Ge4SnZr3 in P3m1 was studied in DFT (PBE), where its crystal density equals 5.184 g/cm3, its average nearest-neighbor distance equals 2.653 Å, its unit-cell edge length a equals 4.568 Å, its lattice parameter c equals 24.20 Å and its average Zr-site bond length (4 nearest neighbors) equals 2.694 Å. In the lab, LiTaO3 (R3c) shows a density of 7.454 g/cm³. Within DFT (PBEsol), LiTaO3 in Cmcm is found to have a crystal density of 5.648 g/cm3, an average nearest-neighbor distance of 1.895 Å, a unit-cell edge length a of 6.577 Å, a unit-cell edge length b of 7.509 Å, a lattice parameter c of 5.617 Å and a smallest separation between any tantalum atom and another atom of 1.783 Å. GaAlS3 in R-3 was studied in DFT (PBEsol), where its crystal density equals 3.658 g/cm3, its average nearest-neighbor distance equals 2.372 Å, its unit-cell edge length a equals 6.074 Å, its lattice parameter c equals 16.44 Å and its average S-site bond length (4 nearest neighbors) equals 2.434 Å. Al3InAs4 in P-43m was studied in r2SCAN meta-GGA, where its crystal density equals 4.260 g/cm3, its average nearest-neighbor distance equals 2.487 Å, its unit-cell edge length a equals 5.780 Å and its average Al-site bond length (4 nearest neighbors) equals 2.470 Å. Within DFT (PBE), β-NiZn in Pm-3m (-2.4% uniaxial strain along [001]) is found to have a crystal density of 8.562 g/cm3, an average nearest-neighbor distance of 2.501 Å, a minimum distance from Ni to its nearest neighbors of 2.501 Å and a longest Ni bond length in the first coordination shell of 2.501 Å. In experiments on K2O (Fm-3m), the density is 2.33 g/cm³ (fluorite, X-ray) and a = 6.453 Å (fluorite or antifluorite). K2O in Fm-3m was studied in DFT-LDA, where its crystal density equals 2.648 g/cm3, its average nearest-neighbor distance equals 2.677 Å, its unit-cell edge length a equals 6.182 Å and its average O-site bond length (8 nearest neighbors) equals 2.677 Å. Within DFT-LDA, PtSb4 in Ccce is found to have a crystal density of 9.366 g/cm3, an average nearest-neighbor distance of 2.786 Å, a unit-cell edge length a of 6.297 Å, a unit-cell edge length b of 12.02 Å, a lattice parameter c of 6.392 Å and an average Sb-site bond length (2 nearest neighbors) of 2.813 Å. Al5As3Sb2 in C2 was studied in DFT (PBE), where its crystal density equals 3.847 g/cm3, its average nearest-neighbor distance equals 2.530 Å, its unit-cell edge length a equals 13.23 Å, its unit-cell edge length b equals 5.931 Å, its lattice parameter c equals 9.363 Å and its conventional unit cell angle β equals 134.9 degrees.